Simulation summary

formula & space group & theory & electron effective mass [m_e] \\
\hline
PtSSe3Zr & Pm, no. 6 & HSE06+D3 & 0.45 \\
Sb4O7 & P-1 & DFT-PBEsol & 0.88 \\
BGa3InP5 & R3m, no. 160 & r2SCAN+SOC & 0.20 \\
ZrSn4S2Se8 & Cm & r2SCAN-L & 0.66 \\